Calculated properties

A strontium–strontium defect pair (Sr_Hf–Sr_Hf) in hafnium(IV) oxide (space group Pca2_1) (in its lowest form at each charge) was studied in HSE06 (remark: not checked against measurements), where its charge-state transition level (−/2−) referenced to the VBM equals 1.15 eV, its dε(-1/-2)/dP, referenced to the VBM equals 10 meV/GPa and its pressure coefficient of EC − ε(-1/-2) equals -1 meV/GPa.

Within HSE06 at r²SCAN's lattice, a hydrogen–hydrogen defect pair (H_i–H_i) in hafnium zirconate (space group Pc) (polar orthorhombic phase, Hf and Zr in alternate (001) planes, charge -2, C1 symmetry, local vibrational mode: the highest of 6) is found to have a harmonic vibrational frequency (96-site supercell, single k-point) of 1675 cm^-1.

The reaction Si-H + HCl → Si-Cl + H2 of one molecule with one Si-H bond in amorphous hydrogenated silicon with 10 at.% hydrogen content (simulated as H12Si108) (at one 1.49 Å bond picked as typical, with the attacked Si bonded to 2 H and 2 Si, and the leaving H to 1 Si) was studied in rev-vdW-DF2 on r²SCAN+rVV10 geometries (remark: the same calculation in r2SCAN+rVV10 missed its lab check on reaction energies; a learned potential made the glass; some cells of the glass have a lower form), where its reaction energy (relative to the gas-phase molecule and pristine glass, by-product in the gas phase, negative if exothermic) equals -0.27 eV.

A Cl atom (in BCl; bonded to B) of the adsorbed product of the step O-H* + O-BCl2* → (O)2BCl* + HCl (earlier: BCl3 binds at O-H and loses Cl as HCl) on hydroxylated alpha-phase Al2O3 (0001) with 15.3 × 10¹⁴ bridging OH groups per cm² (coverage 0.73 per nm²) was studied in HSE06 ΔSCF on r²SCAN+rVV10 geometries (remark: not checked against measurements; the product may have lower forms), where its chemical shift ΔEb of the chlorine 2p3/2 binding energy relative to chlorine bonded to boron in BCl3 vapour equals -4.41 eV.

Within PBEsol on HSE06 geometries, an O vacancy (charge 0; 4.2 Å into the amorphous Al2O3 from the interface; nearest its centre are Al at 1.5 Å, Al at 1.7 Å and Al at 1.9 Å) in a stack of amorphous Al2O3 with an amorphous HfO2 overlayer (remark: atoms' shifts narrowly missed their lab check; one small model of the interface) is found to have a defect-induced initial-state ΔEB(Al 2p) for one atom at a distance of 1.5 Å from the defect center of -0.14 eV, a defect-induced initial-state ΔEB(Al 2p) for one atom at a distance of 1.7 Å from the defect center of 0.04 eV, a defect-induced initial-state ΔEB(Al 2p) for one atom at a distance of 1.9 Å from the defect center of 0.22 eV, a defect-induced initial-state ΔEB(O 1s) for one atom at a distance of 2.3 Å from the defect center of 0.28 eV, a defect-induced O 1s core-level binding energy shift (initial-state approximation, single atom at 2.6 Å from the defect centre, lower-valued of 2 groups there) of 0.08 eV and an initial-state O 1s BE shift due to the defect for the atom with the higher of 2 distinct values 2.6 Å from its center of 0.17 eV.

the gas-phase ion-pair formation e⁻ + Sc(NMe2)2(OH) → Sc(NMe2)2⁺ + OH⁻ + e⁻ was studied in CCSD(T)//ωB97X-D3(BJ) (remark: not checked against measurements), where its 0 K thermochemical threshold energy equals 9.25 eV.

Within r²SCAN+rVV10, monolayer WS2 with an adsorbed Bi_3 cluster (unreacted with the surface) (remark: this method missed its lab check) is found to have an energy difference between heaped or upright and flat-lying structures (former minus latter) of 0.20 eV.

The solute element Mn at the (0001)-oriented free surface of elemental ruthenium (space group P6_3/mmc) (unreconstructed, with the A step (close-packed, with a square microfacet), on the vicinal (01-19) surface with terraces 10.5 Å wide on average, between A and B steps in turn, one Mn per 8.1 Å of step, with Mn as an adatom on the terrace, in an hcp hollow) was studied in PBEsol (remark: converged only to about 0.04 eV), where its ΔΦ relative to the clean surface equals -0.25 eV.

Within HSE06-D3(BJ)//r²SCAN+rVV10 with a ωB97M-V cluster correction, the etch step (*O)2SiF2 + HF(g) → (*O)SiF3 + *OH (HF breaking the Si-O back bond, with a neighbouring group of the surface as the proton's relay; once the site has reacted with 1 HF) on amorphous SiO2 with 1.4 free OH per nm² (at the Si that starts bonded to F at 1.58, F at 1.58, O at 1.59 and O at 1.61 Å, whose 1.61 Å bond breaks, 1.45 nm² cell) (remark: r2SCAN+rVV10 missed its lab check on barriers; a higher saddle may lie on the way; one patch of a glass that a learned potential made; one site of one small amorphous model; other bonds change too; the surface is metastable, as it has a lower form) is found to have a ΔE‡ relative to the adsorbed reactants of 1.27 eV, a barrier height relative to the separated reactants of 0.84 eV, a ΔE‡_rev of 1.68 eV and an overall activation energy (maximum energy increase from any state to any subsequent state) of 1.27 eV.

An O atom (bonded to 3 In and 1 Ga; to 3 In and 1 Zn without the defect; 2.94 Å from the defect) at interstitial H (charge -1; as a hydroxyl; nearest metals In at 2.3 Å, Zn at 2.3 Å, Zn at 2.6 Å, In at 2.7 Å and In at 2.8 Å) in non-crystalline In–Ga–Zn oxide with [In]:[Ga]:[Zn] = 3:1:1 was studied in r2SCAN (remark: such values missed their lab check; a learned potential made the glass; it may ionize in a larger cell; metals trap two of the electrons, and in HSE06 such forms are almost never as stable as charge +1), where its ¹⁷O QCC (C_Q) equals -3.11 MHz and its electric field gradient asymmetry parameter equals 0.80.

one Na adatom on pristine θ-TaN(0001) with Ta termination was studied in transition-state theory on RPBE with rev-vdW-DF2's prefactor (remark: the same calculation in r2SCAN+rVV10 missed its lab check on barriers; only a scale, as the barrier is under 3 kT), where its rate constant k_hop(25 °C) per path, easiest direction equals 7.6e+11 s⁻¹, its rate constant k_hop(100 °C) per path, easiest direction equals 9e+11 s⁻¹, its rate constant k_hop(250 °C) per path, easiest direction equals 1.1e+12 s⁻¹ and its rate constant k_hop(400 °C) per path, easiest direction equals 1.2e+12 s⁻¹.

Within r²SCAN with HSE06 band edges, a tellurium dopant on a selenium site in MgZn3Se4 (space group P-43m) (an ordered alloy, in the growth that favours it most, with chemical potentials relative to the elements of 0 eV for Te and -0.56 eV for Se) (remark: the defect may not keep this charge in a larger cell; not checked against measurements) is found to have a defect formation energy of the +1 charge state for EF at the valence band edge of 0.59 eV.

substitutional Si–S vacancy complex, with Si at the Mo site, in freestanding monolayer 2H-MoS2 was studied in rev-vdW-DF2, where its equilibrium charge state at midgap equals 0.00 e.

Within rev-vdW-DF2//r²SCAN+rVV10, the etch step *InF3 + *O + HF(g) + H2O(g) → *InF3-F + *O-H + H2O(g) (HF splitting its H-F bond over InF3 and O, with H2O as the proton's relay) on fluorinated C-type In2O3(111), 10.1 F per nm² (at a site with one In that starts bonded to O at 2.09, O at 2.17, O at 2.29, F at 2.11, F at 2.16 and F at 2.24 Å, 1.78 nm² cell) (remark: not checked against measurements; a higher saddle may lie on the way; a lower path may exist; a surface atom is also pulled from its site; the surface has many forms, and lower ones may exist) is found to have a ΔE‡ relative to the adsorbed reactants of 1.22 eV, a barrier height relative to the separated reactants of -0.52 eV, a backward barrier from the surface-bound products of 0.52 eV and an overall barrier height (greatest energy of any state above any preceding one, desorption steps included) of 1.60 eV.

Within HSE06, a near-interfacial V_Ge center in a HfO2-on-Ge(001) stack (4.7 Å into the Ge from interface 1, the upper (001) face of Ge against HfO2, at a site bonded to 4 Ge, Fermi level at the VBM of Ge, against Ge) (remark: one site in one model; not converged with the cell's size; not checked against measurements) is found to have a formation energy of the -1 charge state of 3.06 eV, a formation energy of the -2 charge state of 3.23 eV and a formation energy of the -4 charge state of 5.00 eV.

Within RPBE on r²SCAN geometries, Si on Mo's site in amorphous Mo2C (mean over sites) (remark: not checked against measurements; a learned potential made the glass) is found to have a substitution energy with bulk Si and bulk Mo as reference states of 0.09 eV.

the gas-phase dissociation V(NtBu)Cl3 → VCl3 + NtBu was studied in PBE0-D3(BJ)//ωB97X-D3(BJ) (remark: not checked against measurements; the double hybrid and the other functionals disagree), where its bond dissociation energy at 0 K equals 3.62 eV.

The reaction B-O + CH3OH → B-OCH3 + H-O of one molecule with one B-O bond in borophosphosilicate glass (BPSG) with 3 B and 2 P atoms per 14 Si atoms (Si28B6P4O75 cell) (at one 1.35 Å bond picked as typical, with the attacked B bonded to 3 O, and the leaving O to 1 B and 1 Si at an angle of 149° to the bond) was studied in r²SCAN on r²SCAN+rVV10 geometries (remark: barely checked against measurements; the glass is a bond-switching model; probably about 0.2 eV too low, to judge by coupled cluster on molecules; the attacked bond doesn't fully break; the energy may include a settling of the glass), where its relative TS energy ΔETS (w.r.t. the gas-phase reactant and guest-free glass) equals 1.57 eV.

A tin dopant on a hafnium site in hafnium(IV) silicate (space group I4_1/amd) (charge -1, spin 1/2, about D2d symmetry, nucleus: Si with 4 O at 1.61 to 1.63 Å, 3.02 Å from the atom with the most spin, mean of 2 alike) was studied in HSE06 (remark: this charge is never the stable one; the isotropic part lacks core polarization), where its ²⁹Si principal hyperfine coupling constant (smallest in magnitude) equals 1.40 MHz, its median-magnitude eigenvalue of A(²⁹Si) equals 3.60 MHz and its silicon-29 hyperfine interaction along the principal axis of strongest coupling equals 3.84 MHz.

Within ωB97M-V/SMD//B3LYP-D4, the Ge(GeH3)3-H germanium model cluster with its Ge-H bond oxidized by H2O2 + NH3 in aqueous solution (3 further explicit waters, etchant at 1 mol/L, its parts already together, one-step oxidation) (remark: this method missed its lab check; probably too high, as this functional overestimates saddles with a long O-O bond; ωB97M-V's barriers for Ge and SiGe are far above those from measured etch rates) is found to have a gas-phase electronic contribution to the activation free energy at 25 °C of 126.0 kJ mol⁻¹, an implicit-solvent correction to the activation free energy at 25 °C of -35.7 kJ mol⁻¹, a ΔZPE term of the free-energy barrier ΔG‡ at 25 °C of -1.1 kJ mol⁻¹, a thermal enthalpy term ΔH‡_therm of the Gibbs energy of activation at 25 °C of 0.8 kJ mol⁻¹ and an entropic contribution (−TΔS‡) to the Gibbs free energy of activation at 25 °C of 56.6 kJ mol⁻¹.

Within rev-vdW-DF2, an ordered monolayer of the carboxylic acid C7H6O2 (R-COOH → RCOO* + H*, R = phenyl, H* on a surface anion) on bare tetragonal SrTiO3(001), TiO2-ended (3.3 molecules per nm², 1 per cell) (remark: this kind of calculation missed its lab check) is found to have a monolayer thickness (top atom of the uncoated surface to top atom of the molecules, excluding H) of 5.7 angstrom.

The etch step XeF2(g) → F (on 2 Ni) + XeF (on 2 Ni) (XeF2 breaking its Xe-F bond) on (100)-oriented nickel with a clean surface (0.96 nm² cell) was studied in r²SCAN+rVV10 (remark: not checked against measurements; no saddle was found), where its energy barrier from the start of the reaction path equals 0.00 eV.

Within ωB97M-V/SMD//B3LYP-D4, the aqueous reaction in which ethaneperoxoic acid oxidizes SiH2(OH)-H at its Si–H bond (3 further explicit waters, etchant at 1 mol/L, multistep oxidation) (remark: this method missed its lab check; the change with temperature is unreliable) is found to have an activation free energy at 80 °C (largest rise from the reactants or any earlier minimum) of 107.1 kJ mol⁻¹ and a lg(k/s⁻¹) per bond from Eyring theory at 80 °C and c(etchant) = 1 mol/L of -3.0.

The etch step *TiF2 + *O + HF(g) + H2O(g) → *TiF2-F + *O-H + H2O(g), where F is shared with Ti (HF splitting its H-F bond over TiF2 and O, with H2O as the proton's relay) on fluorinated anatase TiO2(101), with 5.2 terminal F and 5.2 bridging F per nm² (1.16 nm² cell) was studied in r²SCAN+rVV10 (remark: the saddle covers only a later part of the step), where its difference in zero-point energy between the transition state and the adsorbed state (TS minus adsorbed) equals 0.04 eV and its ZPE correction to ETS (referenced to separated reactants) equals 0.21 eV.

the reaction Hf(CH3O)(MeCp)2(NH)* → Hf(CH3OH)(MeCp)2N* on Hf/N-terminated HfN(100) was studied in optB88-vdW//rev-vdW-DF2 (remark: the same calculation in rev-vdW-DF2 missed its lab check), where its activation barrier relative to the adsorbed reactant equals 2.60 eV.

Within r²SCAN+rVV10, a gain peak (mostly the O-H stretch of weakly hydrogen-bonded OH bonded to two Zn) in the infrared difference spectrum (after less before, reacting groups only, field normal to the surface, 20 cm-1 line width) of the step O-H* + HfCl4 → O-HfCl3* + HCl on amorphous InGaZnO4 slab bearing 6.9 OH per square nanometer of surface (1.2 nm² cell) (remark: such values missed their lab check in r2SCAN+rVV10; one small patch, and a learned potential made the glass; the product may have lower forms) is found to have a harmonic frequency ω of 3718 cm^-1.

the reaction Mo(CH2CHCH2)Cp(CO)2* + O* → Mo(CH2CHCH2)(CO)2* + cyclo[CH(O)CHCHCHCH]* on Mo(321) precovered with 10.8 O per nm² (1.67 nm² cell) was studied in harmonic transition-state theory on RPBE//rev-vdW-DF2 (remark: an adsorbed state may be short-lived; it may split as it lands; the barrier may be far too high, as the path may not begin at the reactant's lowest pose; only an estimate, as no saddle converged; may be too fast, as any rise to the separated fragments isn't counted), where its log10 k_fwd (s⁻¹ per site, unit coverages) at 200 °C equals -36.3, its log10 k_fwd (s⁻¹ per site, unit coverages) at 300 °C equals -28.2 and its log10 k_fwd (s⁻¹ per site, unit coverages) at 400 °C equals -22.4.

the gas-phase ligand-exchange reaction MoHCl4 + SiH4 → MoH2Cl3 + SiH3Cl was studied in PBE0-D3(BJ)//ωB97X-D3(BJ) (ωB97X-V for some structures) (remark: not checked against measurements), where its enthalpy barrier at 298 K with respect to the free reactants on the doublet potential energy surface equals 32.8 kJ mol⁻¹.

Within r2SCAN, a vanadium dopant on a zirconium site in monoclinic zirconium(IV) oxide (net spin 0 μB at charge +1 and 1 μB at charge 0) (remark: such values missed their lab check) is found to have a structural relaxation energy of the q = +1 state from the atomic positions of the q = 0 state of 0.89 eV, a Huang–Rhys S of the final charge state +1 after a vertical transition at the geometry of charge state 0 of 24, an effective harmonic phonon energy of the q = +1 potential energy curve in the +1/0 configuration coordinate diagram of 30 meV, a structural relaxation energy of the q = 0 state from the atomic positions of the q = +1 state of 1.08 eV, a Huang–Rhys S of the final charge state 0 after a vertical transition at the geometry of charge state +1 of 32 and an effective harmonic phonon energy of the q = 0 potential energy curve in the +1/0 configuration coordinate diagram of 28 meV.

an adlayer of hfac on Al/Cu-terminated θ-CuAl2(101) (1.88 nm² cell, hfac: hexafluoroacetylacetonate) was studied in RPBE//rev-vdW-DF2 (remark: not checked against measurements; at best metastable in rev-vdW-DF2), where its average formation energy per adsorbate at a coverage of 3.2 nm⁻², relative to gas-phase H2O, CH4, HF and H2 equals 11.80 eV.

Within rev-vdW-DF2//r²SCAN+rVV10, the reaction H2(g) + C2H5* → H* + C2H6(g) (exchange with a surface group; the molecule's H atom bonds to the surface group's C atom, and the rest of the molecule stays on the surface) at a surface Al atom on otherwise clean AlN(10-10) surface (a neighbouring N bears H, 1.23 nm² cell) (remark: not checked against measurements) is found to have an E_ads before reaction (negative = bound) of -0.22 eV, a net reaction energy including product desorption, from separated reactants to separated products of -0.11 eV, an energy change from separated reactants to products still adsorbed on the surface of -0.51 eV and an E_des of the gaseous product of 0.40 eV.

The recoil ejection of Si(OH) from the surface of amorphous Si2N2O terminated by 1.7 NH2, 3.4 OH and 3.4 NH per nm² (kick along the outward normal to the group Si(OH) as a whole, which has 1 Si-O and 2 Si-N bonds to the surface and whose Si lies 2.26 Å below the highest atom, 1.18 nm² cell at 0 K, one trajectory after a recoil of 21.47 eV, the departing fragment being the kicked atoms with any ligands that hung on them, less any that have broken away) was studied in r²SCAN molecular dynamics (remark: a learned potential made the glass), where its μ of the departing fragment within its integration spheres at 67.68 fs equals 0.33 Bohr magnetons, its μ of the departing fragment within its integration spheres at 87.48 fs equals 0.37 Bohr magnetons, its μ of the departing fragment within its integration spheres at 105.2 fs equals 0.17 Bohr magnetons and its μ of the departing fragment within its integration spheres at 126.77 fs equals 0.28 Bohr magnetons.